Simulation summary

formula	space group	functional	formation energy from the elements [eV atom⁻¹]
WNbB2	Amm2	DFT-r2SCAN	-0.64